First-principles data

Within TASK, a Si monovacancy in the vicinity of the Si0.75Ge0.25(110)/SiO2 interface with Si0.75Ge0.25 biaxially strained to the Si lattice parameter (8.5 Å from interface 2 on the Si0.75Ge0.25 side, at a site with 1 Ge and 3 Si nearest neighbours) (remark: one site in one model; one charge is only metastable; a nearby site is lower; a lower state of another sort isn't counted; the same calculation in HSE06 missed its lab check) is found to have a transition level above valence band of Si0.75Ge0.25 (+1/0) of -0.49 eV.
a Si vacancy with added 3 H near the interface of pseudomorphic Si0.75Ge0.25 on Si(001) (3.4 Å into the Si from interface 1) was studied in TASK (remark: one site in one model; the same calculation in HSE06 missed its lab check), where its transition level above valence band of Si0.75Ge0.25 (0/-1) equals 0.63 eV.